According to r2SCAN+rVV10, an M-phase (P21/c) Hf0.5Zr0.5O2 (001) film with 6 layers of metal ions and vacuum on both sides (Hf/Zr alternating plane by plane, after adsorption of 1 H2O per side per 27 Å² cell) (remark: not checked against measurements) has a total energy referenced to the bulk monoclinic (P21/c) crystal and isolated H2O molecules at T = 0 K of 161.8 meV per cation and a total energy of the corresponding bulk phase relative to the bulk m-phase (P21/c) of 0.4 meV per cation. At the rev-vdW-DF2 level, hexafluorobutadiene adsorbed on bare Pt(111) (undissociated, 0.94 molecules/nm²) shows a shortest bond length between an C atom of the adsorbate and an Pt atom of the surface of 2.04 Å. According to transition-state theory on rev-vdW-DF2//r2SCAN+rVV10, the reaction Cl* + H* → HCl(g) (recombinative desorption) at the two atoms of one dimer (Si-Cl and Si-H) on otherwise bare Si(001)-2×1 with one As atom in the nearest like top site that isn't bonded to the site (slab model with a 2.36 nm² lateral cell) (remark: r2SCAN+rVV10 missed its lab check on barriers; the products lie above the transition state; the saddle may be that of another motion) has a log10 of k in 1/s for the activated step at a temperature of 400 °C of -4.3, a log10 of k in 1/s for the activated step at a temperature of 600 °C of 0.1, a log10 of k in 1/s for the activated step at a temperature of 800 °C of 2.9 and a log10 of k in 1/s for the activated step at a temperature of 1000 °C of 4.8. According to r²SCAN, Cd_Al at the inversion domain boundary with the IDB* structure on the (10-10) plane in AlN (P63mc) (net charge -1 e) has a net atomic charge of Cd from Bader analysis, site nearest the fault plane of 0.96 e, a shortest interatomic distance from Cd at the site adjacent to the fault plane (closest site) of 2.126 Å, a cadmium Bader net charge away from the fault (bulk-like site) of 0.96 e and a nearest-neighbor distance of Cd far from the fault of 2.159 Å.